First-principles data

## Bi₂SbS (space group R-3m)
r²SCAN results
frequency of the lowest Γ-point optical mode (negative values denote imaginary frequencies): -36.73 cm^-1

## Ta2Nb2AsN3 (space group Pmm2), +1.6% biaxial strain in the (001) plane, other dimensions held
GGA-PBEsol results
frequency of the lowest Γ-point optical mode (negative values denote imaginary frequencies): 81.16 cm^-1

## Sc2SiGeSe6 (space group R3), -4.5% biaxial strain in the (0001) plane
LDA results
frequency of the lowest Γ-point optical mode (negative values denote imaginary frequencies): 87.05 cm^-1

## Heusler MnCo₂Si (space group Fm-3m), biaxially strained by +1.5% in the (110) plane
MACE-MPA-0 (machine-learned potential) results
frequency of the lowest Γ-point optical mode (negative values denote imaginary frequencies): 214.0 cm^-1

## K₄SeSO₆ (space group P3m1), biaxially strained by -3% in the (0001) plane
GGA-PBEsol results
frequency of the lowest Γ-point optical mode (negative values denote imaginary frequencies): -70.32 cm^-1
direction-averaged optical dielectric constant: 2.632
static refractive index n(0) averaged over directions: 1.622
birefringence n∥ − n⊥ relative to the optic axis: -0.042

## Ta₂CdC (space group P6₃/mmc)
PET-MAD-S 1.6 (machine-learned potential) results
frequency of the lowest Γ-point optical mode (negative values denote imaginary frequencies): 42.62 cm^-1

## BaRuIrGe₂ (space group I-4m2)
HSE results
frequency of the lowest Γ-point optical mode (negative values denote imaginary frequencies): 96.99 cm^-1

## wurtzite magnesium telluride, biaxially strained by +0.75% in the (0001) plane
HSE results
frequency of the lowest Γ-point optical mode (negative values denote imaginary frequencies): 41.98 cm^-1

## Cd6MgTe7 (space group R3m)
PET-OMat-S (machine-learned potential) results
frequency of the lowest Γ-point optical mode (negative values denote imaginary frequencies): 15.79 cm^-1
orientation-averaged phonon thermal conductivity at 300 K: 4.214 W/(m·K)
κL (⊥ c, 300 K): 4.306 W/(m·K)
c-axis component of the lattice thermal conductivity tensor at 300 K: 4.030 W/(m·K)
average κL at 300 K (isotopically pure): 4.275 W/(m·K)

## ordered Sr₀.₅Ca₀.₅HfO₃ (space group Imm2)
r²SCAN results
frequency of the lowest Γ-point optical mode (negative values denote imaginary frequencies): 39.28 cm^-1
direction-averaged optical dielectric constant: 4.078
static refractive index n(0) averaged over directions: 2.019

## InNiSb (space group F-43m)
vdW-DF3-opt2 results
frequency of the lowest Γ-point optical mode (negative values denote imaginary frequencies): 137.1 cm^-1

## AuBO₂ (space group Cc)
GGA-PBEsol results
frequency of the lowest Γ-point optical mode (negative values denote imaginary frequencies): 78.86 cm^-1

## WTaNbAl₉ (space group Fmm2)
GGA-PBEsol results
frequency of the lowest Γ-point optical mode (negative values denote imaginary frequencies): 67.75 cm^-1
electron-phonon coupling constant λ: 0.526
electron mean free path λ (300 K): 5.298 nm

## copper indium diselenide (space group Pm), at 0.5 gigapascals
PET-OMAD-S+D3(BJ) (machine-learned potential) results
frequency of the lowest Γ-point optical mode (negative values denote imaginary frequencies): 86.50 cm^-1

## lead(II) oxide (space group Pnma)
r2SCAN+rVV10 results
frequency of the lowest Γ-point optical mode (negative values denote imaginary frequencies): 16.43 cm^-1

## Pb₂CdSnTe₄ (space group P4mm), biaxially strained by -2.4% in the (110) plane
r²SCAN results
frequency of the lowest Γ-point optical mode (negative values denote imaginary frequencies): -47.38 cm^-1

## Ta2NbSi3C6 (space group P3m1)
MACE-MPA-0 (machine-learned potential) results
frequency of the lowest Γ-point optical mode (negative values denote imaginary frequencies): 25.03 cm^-1

## NbMo₂AlC₂ (space group P6₃/mmc)
SevenNet-0 (machine-learned potential) results
frequency of the lowest Γ-point optical mode (negative values denote imaginary frequencies): 37.13 cm^-1

## molybdenum mononitride (space group P6₃/mmc), biaxially strained by +2.4% in the (11-20) plane
HSE results
frequency of the lowest Γ-point optical mode (negative values denote imaginary frequencies): 103.7 cm^-1

## TaNiSi (space group F-43m), biaxially strained by +2% in the (001) plane
HSE results
frequency of the lowest Γ-point optical mode (negative values denote imaginary frequencies): 224.3 cm^-1

## CsNa₂YCl₆ (space group R3)
PET-OMAD-S (machine-learned potential) results
frequency of the lowest Γ-point optical mode (negative values denote imaginary frequencies): 59.66 cm^-1

## Zr₃PtSe₈ (space group P-3m1), at 1.5 gigapascals
r2SCAN+D3(BJ) results
frequency of the lowest Γ-point optical mode (negative values denote imaginary frequencies): 21.86 cm^-1

## ordered In₀.₂₅Ga₀.₅Al₀.₂₅Sb (space group P-42m), biaxially strained by -1% in the (001) plane
GGA-PBEsol results
frequency of the lowest Γ-point optical mode (negative values denote imaginary frequencies): 39.11 cm^-1

## RbInC₂O₆ (space group R-3)
r2SCAN+D3(BJ) results
frequency of the lowest Γ-point optical mode (negative values denote imaginary frequencies): 75.89 cm^-1
direction-averaged optical dielectric constant: 2.601
static refractive index n(0) averaged over directions: 1.613
birefringence n∥ − n⊥ relative to the optic axis: -0.202